Calculated properties

According to DFT-r2SCAN, Y2Rh4Ga5 (Fmmm) has a nearest neighbours (Rh–Ga) of 2.48 Å and a nearest neighbours (Y–Rh) of 3.07 Å. According to DFT-r2SCAN, AgGeS2 (Pmn21) has a nearest neighbours (Ge–S) of 2.21 Å and a nearest neighbours (Ag–S) of 2.52 Å. According to r2SCAN+rVV10, Tl2RbCsCl4 (P2/m) has a nearest neighbours (Tl–Cl) of 3.18 Å, a nearest neighbours (Rb–Cl) of 3.30 Å and a nearest neighbours (Cs–Cl) of 3.37 Å. At the DFT-r2SCAN level, La2Ni7 (P63/mmc) shows a nearest neighbours (Ni–Ni) of 2.44 Å and a nearest neighbours (La–Ni) of 2.86 Å. According to r2SCAN+rVV10, TmHI2 (R3m) has a nearest neighbours (Tm–H) of 2.26 Å and a nearest neighbours (Tm–I) of 3.08 Å. According to DFT-r2SCAN, Mo5Cs2O16 (C2/c) has a nearest neighbours (Mo–O) of 1.70 Å and a nearest neighbours (Cs–O) of 3.03 Å. According to DFT-r2SCAN, Ga4Ir3MgSr2 (P-4m2) has a nearest neighbours (Ir–Ga) of 2.52 Å, a nearest neighbours (Mg–Ga) of 2.62 Å and a nearest neighbours (Sr–Ir) of 3.28 Å. At the DFT-r2SCAN level, MnS (Amm2) shows a nearest neighbours (Mn–S) of 2.35 Å. According to DFT-r2SCAN, Ga2TaTi3C2 (P3m1) has a nearest neighbours (Ti–C) of 2.10 Å, a nearest neighbours (Ta–C) of 2.18 Å and a nearest neighbours (Ti–Ga) of 2.79 Å. According to r2SCAN+rVV10, PdHBr4 (C2/c) has a nearest neighbours (H–Br) of 1.70 Å and a nearest neighbours (Pd–Br) of 2.48 Å. According to DFT-r2SCAN, Ga3AuLa4 (Pmm2) has a nearest neighbours (Ga–Ga) of 2.67 Å, a nearest neighbours (Au–Ga) of 2.77 Å, a nearest neighbours (La–Au) of 3.22 Å and a nearest neighbours (La–Ga) of 3.22 Å. According to DFT-r2SCAN, KCu3O2(AsO4)2 (C2/m) has a nearest neighbours (As–O) of 1.66 Å, a nearest neighbours (Cu–O) of 1.81 Å and a nearest neighbours (K–O) of 2.80 Å. According to DFT-r2SCAN, Pt2RhNi2W (Pmc21) has a nearest neighbours (Ni–Rh) of 2.57 Å, a nearest neighbours (W–Ni) of 2.57 Å, a nearest neighbours (Ni–Pt) of 2.62 Å and a nearest neighbours (W–Pt) of 2.64 Å. According to r2SCAN+rVV10, Ag3SbBr2Cl6 (C2/m) has a nearest neighbours (Sb–Cl) of 2.43 Å and a nearest neighbours (Ag–Br) of 2.63 Å. According to DFT-r2SCAN, Pb3Ba5Cl (C2/m) has a nearest neighbours (Ba–Cl) of 3.18 Å, a nearest neighbours (Pb–Pb) of 3.28 Å and a nearest neighbours (Ba–Pb) of 3.54 Å. According to DFT-r2SCAN, Sc3ZnN2 (P63/mmc) has a nearest neighbours (Sc–N) of 2.20 Å and a nearest neighbours (Zn–Sc) of 2.98 Å.